formula; symmetry; case; functional; remark; result; experiment
clean Si0.25Ge0.75(001)-2×1; -; band of the symmetric C-H stretch of CH3 bonded to Si (one mode per cell) at the reacting site after the step SiH3CH3(g) → SiH2CH3* + H* (at the two atoms of one dimer (bare Si and bare Si)), in-plane cell area of 2.5 nm²; DFT (PBEsol); "not checked against measurements; the product may have lower forms"; infrared intensity per cell for polarization perpendicular to the surface 0.0 km/mol; -
wurtzite ZnO; -; Al–Ag complex (Al_Zn–Ag_Zn), energetically preferred configuration in each charge state; DD-r²SCAN; not checked against measurements; "(0/+) defect level above the top of the valence band 1.15 eV; pressure coefficient of the (+1/0) transition level relative to the valence band maximum -1 meV/GPa; d(E_C − E_T)/dp, +1/0 level 16 meV/GPa"; -
amorphous oxide of Ga and Zn in the atomic ratio 2:1; -; "O atom (bonded to 2 Ga and 2 Zn; 2.49 Å from the defect) at interstitial H (charge -1; as H on metal; nearest metals Ga at 1.7 Å, Zn at 1.8 Å, Ga at 2.2 Å, Zn at 3.0 Å and Ga at 3.1 Å)"; r2SCAN meta-GGA; "not checked against measurements; a learned potential made the glass; usually not the lowest form at this charge; without the cell's charged background, about 0.2 eV higher per unit of positive charge; with the core hole its sign may differ"; "O 1s binding energy shift without final-state effects, relative to the O average in the defect-free film -0.74 eV; initial-state O 1s core-level binding energy shift relative to the same atom in the defect-free structure -0.16 eV"; -
short-circuited TiN(111)/ZrO2(001)/TiN(111) capacitor with a polar Pca2_1 film and Ti-terminated electrodes; -; 8 cation planes thick, rock-salt TiN strained to fit the film, abrupt single-domain model, polarization counted from cubic fluorite, with 1 O added for each outermost cation at its top interface, polarized toward the top interface, at the interface that the polarization points toward; r²SCAN+rVV10; "not checked against measurements; the film reconstructed here"; "areal density of O(film)–Ti(electrode) contacts 37.5 per nm²; shortest contact distance between film O and electrode Ti atoms 2.07 Å; average O(film)–Ti(electrode) bond length 2.19 Å; areal density of Zr(film)–Ti(electrode) contacts 22.5 per nm²; shortest contact distance between film Zr and electrode Ti atoms 3.02 Å; average Zr(film)–Ti(electrode) bond length 3.40 Å"; -
antipolar Pbca phase of ZrO2; -; -3% biaxial strain relative to the polar phase's (011) plane, lowest-energy orientation for this phase; HSE06 on r²SCAN+rVV10 geometries; not checked against measurements; calculated E_g 5.49 eV; -
TaN(11-20) surface; P-6m2, No. 187; WC-structured slab, 16.1 Å thick, cut with steps, 2.88 by 10.17 Å periodic cell; r2SCAN meta-GGA; r2SCAN probably overstates the clean faces' magnetism; "vacuum work function (the lower of its 2 distinct values) 3.39 eV; vacuum work function (the higher of its 2 distinct values) 4.38 eV"; -
diamond-cubic Ge; Fd-3m, No. 227; S–vacancy pair (V_Ge–S_Ge), energetically preferred configuration in each charge state; HSE06 hybrid DFT; a charge isn't stable at this strain; ΔE_f at +2% biaxial strain in the (001) plane, lowest-energy defect orientation, q = +1, E_F = E_VBM 213 meV; -
zinc-blende GaP; F-43m, No. 216; Mn substitutional on Ga, total spin moment of 4 μB in the 0 charge state and 5 μB in the -1 charge state; DD-r²SCAN; -; "acceptor ionization energy (-/0) 0.36 eV; (-/0) defect level below the bottom of the conduction band 2.00 eV"; GaP (F-43m): defect level above the valence band 400 meV (for Mn, acceptor, Ga site)
3R-MoS2; -; Cu interstitial defect; DD-RSH-CAM; "a lower state may be missing; a less sure level; may be too deep; less sure for a partly filled d or f shell; this method missed its lab check"; donor ionization energy (0/+) 0.09 eV; -
zinc-blende SiGe; F-43m; B on Si's site next to a vacancy of Si, an ordered alloy, net spin 2 μB at charge -1 and 1 μB at charge -2; HSE06 + one-dimensional multiphonon theory; "the spin is unsure; the pair isn't bound at some charges; from an extrapolated curve; other routes probably dominate; such values missed their lab check badly, and real capture can be far faster"; "hole-capture cross section of the -2 charge state at 300 K, direct multiphonon process 4.7e-20 cm²; hole-capture cross section of the -2 charge state at 150 K, direct multiphonon process 2.2e-24 cm²; hole-capture cross section of the -2 charge state at 450 K, direct multiphonon process 3.6e-18 cm²; hole capture coefficient C_p at 300 K by direct multiphonon capture, initial charge state -2 8.1e-13 cm³/s; E_a of the hole-capture cross-section σ_p(T) around 300 K (initial charge state q = -2) 0.32 eV"; -
gaseous COBr2; -; name: carbonyl bromide; G0W0@ωB97X-D3(BJ)//ωB97X-D3(BJ); -; "negative of the energy of occupied level 1 relative to vacuum, counted from the highest, degenerate levels grouped 11.0 eV; negative of the energy of occupied level 2 relative to vacuum, counted from the highest, degenerate levels grouped 11.5 eV; negative of the energy of occupied level 3 relative to vacuum, counted from the highest, degenerate levels grouped 11.6 eV; negative of the energy of occupied level 4 relative to vacuum, counted from the highest, degenerate levels grouped 11.9 eV; negative of the energy of occupied level 5 relative to vacuum, counted from the highest, degenerate levels grouped 12.3 eV; negative of the energy of occupied level 6 relative to vacuum, counted from the highest, degenerate levels grouped 16.0 eV"; -
bare RuAl(110); -; ordered monolayer of the amine C4H11N (R-NH2 → RNH2*, R = butyl), 5.32 molecules per nm², 2 per cell; r²SCAN+rVV10 on rev-vdW-DF2 geometries; "this kind of calculation missed its lab check; r2SCAN+rVV10's magnetism here may be an artefact; such changes were mostly too negative; its size may be too small, as electrons may leak into the layer"; coating-induced work function change -3.22 eV; -
amorphous In-Ga-Zn oxide (In:Ga:Zn = 3:1:1); -; In atom (bonded to 5 O at 2.03 to 2.35 Å) (the higher in coupling of 2 such), defect-free, quenched sample 7; LAK on r²SCAN geometries; "such values missed their lab check, which had only other elements; a learned potential made the glass"; indium-115 quadrupolar coupling C_Q 271 MHz; -
polar orthorhombic (Pca21) ZrO2 with Zn on 6.25% of the cation sites and W on 6.25% of the cation sites; -; stress-free, one quasi-random Zr28Zn2W2O64 cell, uniform polarization reversal with the polar and spacer layers swapping roles; HSE06 on r²SCAN+rVV10 geometries; "not checked against measurements; the band's highest image may be no saddle; may be too low, as this method's own top may lie elsewhere; another path to the same state is lower"; ferroelectric switching barrier 15.7 meV per formula unit; -
α-cristobalite SiO2(101) surface with 2.4 OSi(CH3)3 and 2.4 OH groups per nm²; -; "Zn atom (in a molecule with no bond to the surface; bonded to 2 C) of intact adsorbed ZnEt2, surface coverage 0.61 nm⁻²"; r²SCAN on r²SCAN+rVV10 geometries; one of several forms of this termination; "ground-state QTAIM charge of Zn 0.81 e; Bader atomic charge q(Zn) in the core-hole final state, hole charge counted 1.36 e; Bader electron gain ΔN of the adsorbate in response to core ionization (overestimates the transferred charge) 0.13"; -
InGaZnO4; P2/m, No. 10; vacancy–Al complex (V_In–Al_Zn), cation-ordered structure, In site coordinated by 6 O, average distance 2.19 Å, total magnetic moment 1 μB for q = -1 and 0 μB for q = -2; HSE06 hybrid DFT; "from an extrapolated curve; such barriers missed their lab check, and real ones can be far lower"; "E_b (Marcus), electron capture, q = -1 0.08 eV; classical barrier for hole capture at charge state -2 (configuration-coordinate diagram) 0.02 eV; E_b (Marcus), hole capture, q = -2 0.01 eV"; -